Simulation summary

MnTl2SnPo4 in I-42m, tetragonal by r²SCAN+rVV10 → modulus of the Mn atomic spin moment with SO coupling 4.42 Bohr magnetons